First-principles data

Formula	Space group	Theory	Remark	Result
SrPd₅	P6/mmm	r²SCAN	-	Tc using a Morel–Anderson pseudopotential μ* of 0.10 0.30 K; Tc using a Morel–Anderson pseudopotential μ* of 0.16 0.00 K
Nb₉O₂₁(PO₄)	I4̄	r²SCAN	has imaginary modes	phonon ω_min (imaginary modes negative) -149 1/cm; maximum phonon frequency 1114 1/cm; frequency of the highest longitudinal optical (LO) mode at the Γ point 1111 1/cm